1. Au (space group Fm-3m, No. 225), N bound to a monovacancy, N coordination: 3 Au, incl. E_f(vacancy), N source: NH3, H2 released: RPBE on rescaled r²SCAN geometries (remark: not checked against measurements) E_sol (no ZPE) 5.07 eV, impurity solution energy after r2SCAN zero-point correction 4.63 eV
2. C on Si's site with added H near the interface of pseudomorphic Si0.75Ge0.25 on Si(001), 3.4 Å deep in Si, measured from interface 1: r2SCAN (remark: one site in one model; not checked against measurements) hydrogen binding energy (positive when bound, relative to the free atom) for a charge-conserving reaction at q = 0 1.76 eV, hydrogen binding energy referenced to the free atom (Fermi energy at the Si0.75Ge0.25 valence-band maximum, positive if favourable) 1.76 eV, H binding energy Eb (free-atom reference, positive if bound, EF at Si0.75Ge0.25 midgap) 1.76 eV, energy gain on capture of a neutral H atom from vacuum (Fermi level at the Si0.75Ge0.25 conduction-band minimum, positive if exothermic) 1.80 eV
3. bixbyite In2O3 (space group Ia-3, No. 206), Ir_{In} center, charge +2, spin 1, on the In site with 6 O at a mean 2.18 Å, about Ci symmetry, nucleus: Ir with 6 O at 1.90 to 2.02 Å, part of the defect and with the most spin: HSE06 (remark: transition-metal guests' couplings missed their lab check; much of the isotropic part may be the PAW potential's error; the PAW potential made test molecules' isotropic parts too large; the orbital term is left out, and may be large; the isotropic part lacks core polarization; in a test radical the isotropic part was over 25% off the all-electron value) isotropic ¹⁹³Ir hyperfine coupling a -71.9 MHz
4. Al3Ir (space group P63/mmc, No. 194), free-standing (11-20) nanofilm (thickness 1.07 nm), 5-layer slab: r2SCAN relaxed interlayer distance between layers 1 and 2 from the top 2.151 angstrom, relaxed interlayer distance between layers 2 and 3 from the top 2.153 angstrom, relaxed interlayer distance between layers 3 and 4 from the top 2.153 angstrom
5. bare wurtzite ZnO(10-10), ordered monolayer of the carboxylic acid C13H26O2 (R-COOH → RCOO* + H*, R = dodecyl, H* on a surface anion), grafting density 3.98 molecules/nm², 2 per simulation cell: rev-vdW-DF2 (remark: not checked against measurements) SAM formation energy per molecule vs the unfunctionalized surface and gas-phase precursor (negative if exothermic) -2.97 eV, monolayer formation energy per unit area from the uncoated surface and the gas (negative if favourable) -11.8 eV/nm²
6. dissociation of adsorbed HfF3 into adsorbed HfF2 and F on the Hf/N-terminated HfN(100) surface: rev-vdW-DF2 d(Hf–F) at the transition state for the bond being cleaved 3.50 angstrom, ν_imag of the transition state (magnitude, slab frozen) 81 1/cm, total net Bader charge of the adsorbed species in the TS geometry -1.07 e, zero-point energy contribution to the forward activation barrier -0.02 eV
7. free-standing (100) slab of polar orthorhombic (Pca21) HfO2 with 6 cation layers, polar axis c, 1×2 cell, bare surfaces, 1 Zr substituting for Hf per 51 Å² cell, dopants in the second cation layer: r²SCAN+rVV10 (remark: this method missed its lab check) segregation energy from the film's middle (negative if favorable) -0.019 eV per Zr
8. H diffusion into the Ru(10-10) surface, deeper penetration, 0–2.15 Å → 2.15–4.3 Å, of the weakest-bound H from a 14.4 nm⁻² layer (10 per cell), most stable site to most stable site, other adatoms kept on the surface, no tunneling correction: rev-vdW-DF2 + harmonic transition-state theory (remark: not checked against measurements) decimal logarithm of the rate constant k in reciprocal seconds at 200 °C 4.9, decimal logarithm of the rate constant k in reciprocal seconds at 300 °C 6.3, decimal logarithm of the rate constant k in reciprocal seconds at 400 °C 7.3
9. an O vacancy near the interface of Al2O3 on As-terminated GaAs(001), 1.8 Å into the amorphous Al2O3 from interface 1, the upper As-terminated (001) face of GaAs against Al2O3: TASK (remark: one site in one model; the glass itself may hold the carrier; the same calculation in HSE06 missed its lab check) E(0/-2) − EV, with EV of GaAs 1.44 eV
10. SiO2 on Si0.75Ge0.25(001) with the in-plane lattice parameter of the Si0.75Ge0.25 fixed to that of Si, Si dangling bond (backed by two Si and one Ge, a model of the Pb1 centre) with added O near the interface, Si0.75Ge0.25 side of interface 1, d = 1.0 Å: TASK (remark: one site in one model; one charge is only metastable; a lower structure may be missing; the passivant also bonds to other atoms; its rebonding leaves an atom further out short of a bond; its depth differs with its charge; the same calculation in HSE06 missed its lab check) E(+1/0) − EV, with EV of Si0.75Ge0.25 -0.29 eV
11. H-covered Ge(001)-2×1, reaction SnCl4(g) + H* → SnCl3* + HCl(g) (exchange with a surface group; the two bonds swap partners) at a surface Sn atom next to Ge, 2.56 nm² cell: r²SCAN+rVV10 zero-point vibrational contribution to the activation energy out of the adsorbed precursor state -0.09 eV, ΔZPE of the transition state relative to the separated reactants -0.07 eV, ΔE_ZPE of adsorption, prior to reaction 0.02 eV, ΔZPE of reaction (separated reactants → separated products) -0.01 eV
12. wurtzite AlN, Ag_{Al} center, charge -1, spin 1/2, about C3v symmetry, nucleus: N with 3 Al at 1.81 to 1.84 Å and 1 Ag at 2.18 Å, 3.49 Å from the atom with the most spin, mean of 3 alike: HSE06 ¹⁴N isotropic hyperfine coupling constant 3.12 MHz, nitrogen-14 anisotropic hyperfine parameter (A∥ − a)/2 3.51 MHz, ¹⁴N nuclear quadrupole coupling constant 1.02 MHz, η 0.40, net unpaired spin inside the atomic Voronoi polyhedron 0.065 electrons, site-projected net spin of s character (PAW sphere) 0.002 electrons
13. α-Al2O3 (space group R-3c), interstitial Co, charge +1, spin 1, about S6 symmetry, nucleus: Co with 6 O at 2.05 Å and 2 Al at 2.18 Å, part of the defect and with the most spin: DD-PBE0 on HSE06 geometries net unpaired spin inside the atomic Voronoi polyhedron 1.855 electrons
14. polar orthorhombic (Pca21) HfO2 with Ca on 3.12% of the cation sites, compensating vacancies on 1.56% of the O sites and uncompensated vacancies on 1.56% of the O sites, stress-free, one quasi-random Hf31CaO62 cell: LDA (remark: not checked against measurements) mean static relative permittivity at constant strain 21.2, mean electronic dielectric constant 5.29, ε11^S (static, a = long axis) 18.9, constant-strain static dielectric constant, b-axis component 23.0, static relative permittivity εr along the polar c-axis at constant strain 21.8
15. amorphous In-Zn oxide (In:Zn = 1:3), O atom (bonded to 2 In and 2 Zn; to 1 In and 2 Zn without the defect; 3.82 Å from the defect) at an O vacancy holding one H (charge -1; as H on metal; the missing O was bonded to 3 In and 1 Zn; nearest metals Zn at 1.8 Å, In at 1.9 Å, Zn at 2.0 Å, In at 2.8 Å and In at 3.7 Å): LAK on r²SCAN geometries (remark: such values missed their lab check; a learned potential made the glass; it may ionize in a larger cell; metals trap two of the electrons, and in HSE06 such forms are almost never as stable as charge +1; includes a lasting rearrangement of the glass) ¹⁷O quadrupole coupling constant (C_Q) 1.63 MHz
16. a-Ga2O3, Ga atom (with a share of the trapped electrons; neighbours O at 1.82, 1.88 and 1.93 Å; nearest metal Ga at 2.43 Å; 1.99 Å from the defect) at an O vacancy holding one H (charge -1; as H on metal; the missing O was bonded to 3 Ga; nearest metals Ga at 1.9 Å, Ga at 1.9 Å, Ga at 2.0 Å, Ga at 2.6 Å and Ga at 3.2 Å): r2SCAN (remark: a learned potential made the glass; metals trap two of the electrons) change in atomic-sphere s occupancy Δns (same atom, with the defect minus without) 0.12